Computed values

Within the study of a defect in HSE06 (with r²SCAN+rVV10's lattice and size correction), a fluorine-on-sulfur substitution (FS) in Mo1 S1 Se1 (P3̄m1) is found to have a HSE06 donor charge transition level below the conduction band minimum of 0.83 eV and a HSE06 ionization energy of the deepest defect level, measured from the nearer band edge of 0.49 eV.
Within the study of a defect in HSE06 (in r²SCAN's lattice), Mn on P's site in Ca4O(PO4)2 (P21) is found to have a HSE06 donor charge transition level below the conduction band minimum of 5.68 eV, a defect acceptor ionization energy EA − EV calculated with HSE06 of 2.64 eV and a HSE06 ionization energy of the deepest defect level, measured from the nearer band edge of 2.64 eV.
Within a hydrogen-like model (on r²SCAN+rVV10's band mass), a hafnium-on-indium substitution (HfIn) in ZB InP (remark: a hydrogen-like estimate) is found to have a HSE06 donor charge transition level below the conduction band minimum of 0.01 eV and a HSE06 ionization energy of the deepest defect level, measured from the nearer band edge of 0.01 eV.
Within the study of a defect in HSE06 (with r²SCAN+rVV10's lattice and size correction), Zr on Sb's site in ScSb3Te6 (R-3m) is found to have a HSE06 donor charge transition level below the conduction band minimum of 0.04 eV and a HSE06 ionization energy of the deepest defect level, measured from the nearer band edge of 0.04 eV.
Al on Mg's site in zinc-blende MgSe (F-43m) was studied in a hydrogen-like model (on r²SCAN+rVV10's band mass) (remark: a hydrogen-like estimate), where its HSE06 donor charge transition level below the conduction band minimum equals 0.07 eV and its HSE06 ionization energy of the deepest defect level, measured from the nearer band edge equals 0.07 eV.
A manganese-on-indium substitution (MnIn) in In1 O9 Ta3 (P2₁/m) was studied in the study of a defect in HSE06 (with r²SCAN's lattice and size correction), where its HSE06 donor charge transition level below the conduction band minimum equals 3.44 eV, its defect acceptor ionization energy EA − EV calculated with HSE06 equals 1.56 eV and its HSE06 ionization energy of the deepest defect level, measured from the nearer band edge equals 1.56 eV.
An iridium-on-zinc substitution (IrZn) in Be2 Se3 Zn1 (Cc) was studied in the study of a defect in HSE06 (with r²SCAN's lattice and size correction), where its HSE06 donor charge transition level below the conduction band minimum equals 3.01 eV, its defect acceptor ionization energy EA − EV calculated with HSE06 equals 2.24 eV and its HSE06 ionization energy of the deepest defect level, measured from the nearer band edge equals 1.29 eV.
A titanium-on-calcium substitution (TiCa) in rocksalt CaO was studied in the study of a defect in HSE06 (with r²SCAN's lattice and size correction), where its HSE06 donor charge transition level below the conduction band minimum equals 1.03 eV, its defect acceptor ionization energy EA − EV calculated with HSE06 equals 5.16 eV and its HSE06 ionization energy of the deepest defect level, measured from the nearer band edge equals 2.21 eV.
A selenium-on-indium substitution (SeIn) in In1 Si1 Te3 (P3̄1m) was studied in the study of a defect in HSE06 (with r²SCAN+rVV10's lattice and size correction), where its HSE06 donor charge transition level below the conduction band minimum equals 0.35 eV, its defect acceptor ionization energy EA − EV calculated with HSE06 equals 0.75 eV and its HSE06 ionization energy of the deepest defect level, measured from the nearer band edge equals 0.35 eV.
Interstitial Cl in Cu2Al2TeS3 (C2) was studied in the study of a defect in HSE06 (with r²SCAN's lattice and size correction), where its HSE06 donor charge transition level below the conduction band minimum equals 1.84 eV, its defect acceptor ionization energy EA − EV calculated with HSE06 equals 0.60 eV and its HSE06 ionization energy of the deepest defect level, measured from the nearer band edge equals 0.60 eV.
A cadmium interstitial (Cdᵢ) in Ag2 Ge1 Hg1 Se3 Te1 (Cm) was studied in a hydrogen-like model (on r²SCAN+rVV10's band mass) (remark: a hydrogen-like estimate), where its HSE06 donor charge transition level below the conduction band minimum equals 0.01 eV and its HSE06 ionization energy of the deepest defect level, measured from the nearer band edge equals 0.02 eV.
A chromium-on-cadmium substitution (CrCd) in ordered Cd₀.₆Zn₀.₄Te₀.₂Se₀.₈ (Imm2) was studied in the study of a defect in HSE06 (with r²SCAN+rVV10's lattice and size correction), where its HSE06 donor charge transition level below the conduction band minimum equals 0.99 eV and its HSE06 ionization energy of the deepest defect level, measured from the nearer band edge equals 0.31 eV.
Within a hydrogen-like model (on r²SCAN's band mass), a gallium-on-zinc substitution (GaZn) in S1 Se2 Zn3 (Cc) (remark: a hydrogen-like estimate) is found to have a HSE06 donor charge transition level below the conduction band minimum of 0.03 eV and a HSE06 ionization energy of the deepest defect level, measured from the nearer band edge of 0.03 eV.
An yttrium-on-calcium substitution (YCa) in Bi10 Ca2 O17 (P1) was studied in the study of a defect in HSE06 (with r²SCAN+rVV10's lattice and size correction), where its HSE06 donor charge transition level below the conduction band minimum equals 0.54 eV, its defect acceptor ionization energy EA − EV calculated with HSE06 equals 3.03 eV and its HSE06 ionization energy of the deepest defect level, measured from the nearer band edge equals 0.54 eV.
Within the study of a defect in HSE06 (with r²SCAN's lattice and size correction), a vanadium-on-silicon substitution in 8H-SiC is found to have a HSE06 donor charge transition level below the conduction band minimum of 1.50 eV, a defect acceptor ionization energy EA − EV calculated with HSE06 of 2.05 eV and a HSE06 ionization energy of the deepest defect level, measured from the nearer band edge of 1.16 eV.
Within the study of a defect in HSE06 (with r²SCAN's lattice and size correction), an iron-on-magnesium substitution (FeMg) in Mg3 N2 (Ia3̄) is found to have a HSE06 donor charge transition level below the conduction band minimum of 0.88 eV and a HSE06 ionization energy of the deepest defect level, measured from the nearer band edge of 0.88 eV.
Ti on La's site in cubic La2O3 (Ia-3) was studied in the study of a defect in HSE06 (with r²SCAN's lattice and size correction), where its HSE06 donor charge transition level below the conduction band minimum equals 0.85 eV, its defect acceptor ionization energy EA − EV calculated with HSE06 equals 4.25 eV and its HSE06 ionization energy of the deepest defect level, measured from the nearer band edge equals 0.85 eV.
A phosphorus-on-sulfur substitution (PS) in Hg2 S4 Si1 (I4̄) was studied in the study of a defect in HSE06 (with r²SCAN+rVV10's lattice and size correction), where its HSE06 donor charge transition level below the conduction band minimum equals 1.20 eV, its defect acceptor ionization energy EA − EV calculated with HSE06 equals 1.07 eV and its HSE06 ionization energy of the deepest defect level, measured from the nearer band edge equals 1.07 eV.
Ni on In's site in In6MoO12 (R-3) was studied in the study of a defect in HSE06 (with r²SCAN's lattice and size correction), where its HSE06 donor charge transition level below the conduction band minimum equals 2.51 eV, its defect acceptor ionization energy EA − EV calculated with HSE06 equals 1.44 eV and its HSE06 ionization energy of the deepest defect level, measured from the nearer band edge equals 1.44 eV.
Within a hydrogen-like model (on r²SCAN's band mass), a silicon-on-bismuth substitution (SiBi) in Bi2 O2 Se1 (I4/mmm) (remark: a hydrogen-like estimate) is found to have a HSE06 donor charge transition level below the conduction band minimum of 0.00 eV and a HSE06 ionization energy of the deepest defect level, measured from the nearer band edge of 0.00 eV.
A phosphorus interstitial (Pᵢ) in ordered Cd₀.₈₇₅Zn₀.₁₂₅Te (F4̄3m) was studied in the study of a defect in HSE06 (with r²SCAN+rVV10's lattice and size correction), where its HSE06 donor charge transition level below the conduction band minimum equals 0.71 eV, its defect acceptor ionization energy EA − EV calculated with HSE06 equals 1.06 eV and its HSE06 ionization energy of the deepest defect level, measured from the nearer band edge equals 0.71 eV.
A carbon interstitial (Cᵢ) in Ga2 Mg1 N4 Si1 (I4̄2m) was studied in the study of a defect in HSE06 (with r²SCAN's lattice and size correction), where its HSE06 donor charge transition level below the conduction band minimum equals 1.35 eV, its defect acceptor ionization energy EA − EV calculated with HSE06 equals 3.28 eV and its HSE06 ionization energy of the deepest defect level, measured from the nearer band edge equals 1.59 eV.
Bi on Ti's site in geikielite (MgTiO3) (R-3) was studied in the study of a defect in HSE06 (with r²SCAN's lattice and size correction), where its HSE06 donor charge transition level below the conduction band minimum equals 2.41 eV, its defect acceptor ionization energy EA − EV calculated with HSE06 equals 2.99 eV and its HSE06 ionization energy of the deepest defect level, measured from the nearer band edge equals 2.41 eV.
A chlorine interstitial (Clᵢ) in ordered LiTa₀.₅Nb₀.₅O₃ (R3) was studied in the study of a defect in HSE06 (with r²SCAN's lattice and size correction), where its HSE06 donor charge transition level below the conduction band minimum equals 2.51 eV, its defect acceptor ionization energy EA − EV calculated with HSE06 equals 2.65 eV and its HSE06 ionization energy of the deepest defect level, measured from the nearer band edge equals 2.51 eV.